* dried amorphous SiO$_{2}$ surface exposing strained Si sites (free OH density 1.4 nm⁻²), reaction Hf(NMe2)4 → HfC4H12N2* + C2H6N* + C2H6N* (Hf(NMe2)4 = tetrakis(dimethylamido)hafnium) at a full inhibitor layer of butanethiol (bound by BuSH → C4H9S* + H*; 0.7 per nm²), 1.45 nm² of surface per supercell: rev-vdW-DF2//r2SCAN+rVV10 (remark: not checked against measurements; an unconfirmed saddle; one patch of a glass that a learned potential made; the slab has a lower form) transition-state energy referenced to the reactants at infinite separation -0.84 eV, activation energy from the adsorbed state 0.98 eV
* OH-terminated amorphous HfO$_{2}$ (6.7 OH nm⁻²), reaction O-H* + Ru(tmm)(CO)3 → O-Ru(CO)3(tmm·H)* (Ru(tmm)(CO)3 = tricarbonyl(trimethylenemethane)ruthenium) at a full inhibitor layer of aniline (bound by aniline + OH* → C6H6N* + H2O; 4.2 per nm²), less one molecule per cell,, surface cell area 1.19 nm², p = 10 Pa: transition-state theory on rev-vdW-DF2//r2SCAN+rVV10 (remark: not checked against measurements; one patch of a glass that a learned potential made; the product can fall back, so it assumes a further step that takes 1 s; with estimated vibrations) log10 of the net turnover frequency in s⁻¹ at 150 °C, neglecting competing reactions -34.8, log10 of the net turnover frequency in s⁻¹ at 250 °C, neglecting competing reactions -29.9, log10 of the net turnover frequency in s⁻¹ at 350 °C, neglecting competing reactions -27.4
* amorphous mixed oxide of indium, gallium and zinc in the atomic proportions 1:2:1, Ga atom (neighbours O at 1.83, 1.84, 1.93, 1.96 and 2.20 Å; nearest metal Ga at 3.01 Å; 2.26 Å from the defect) at interstitial H (charge +1; as a hydroxyl; nearest metals Ga at 2.3 Å, Zn at 2.4 Å, Ga at 2.5 Å, Zn at 2.7 Å and Ga at 2.9 Å): LAK on r2SCAN geometries (remark: such values missed their lab check; a learned potential made the glass) ⁷¹Ga QCC (C_Q) -11.9 MHz, electric field gradient asymmetry parameter 0.83
* ZnInGaO4 (R3m), Cr on Ga's site: DFT-HSE06 d$_{NN}$(Cr–O) at q = +2 1.67 Å, chromium displacement from the lattice site in the +2 charge state 0.05 Å, d$_{NN}$(Cr–O) at q = +1 1.79 Å, chromium displacement from the lattice site in the +1 charge state 0.01 Å, d$_{NN}$(Cr–O) at q = 0 1.92 Å, chromium displacement from the lattice site in the 0 charge state 0.04 Å
* the reactant complex of the gas-phase ligand exchange ScBr3 + AlH(CH3)2 → ScHBr2 + Al(CH3)2Br, singlet: ωB97M-V//ωB97X-D3(BJ) (remark: not checked against measurements) ΔH_298 with respect to the isolated reactants -135.0 kJ mol⁻¹
* dissociative attachment process e + WCl$_{3}$Br → Br⁻ + WCl$_{3}$ in the gas phase: ωB97M-V//ωB97X-D3(BJ) (remark: not checked against measurements) reaction threshold energy from thermochemistry at 0 K -0.13 eV
* dissociative attachment process e + RhCl(CO)$_{3}$ → Cl⁻ + Rh(CO)$_{3}$ in the gas phase: PBE0-D3(BJ)//ωB97X-D3(BJ) (remark: not checked against measurements) reaction threshold energy from thermochemistry at 0 K 0.09 eV
* dissociation step MoO((CH$_{3}$)$_{3}$CN)(ad) → MoO(ad) + (CH$_{3}$)$_{3}$CN(ad) on the Mo(110) slab: r2SCAN+rVV10//rev-vdW-DF2 (remark: this method puts whole depositions too far uphill; a ligand is bound by another atom than usual) reaction energy with each species adsorbed separately 0.27 eV